compound & symmetry & theory & nearest neighbours (Fe–Sn) [Å] & nearest neighbours (Ti–Fe) [Å] & nearest neighbours (Ti–Ru) [Å] \\
\hline
TiFeRuSn & F$\bar{4}$3m, no. 216 & r²SCAN & 2.67 & 2.67 & 2.67 \\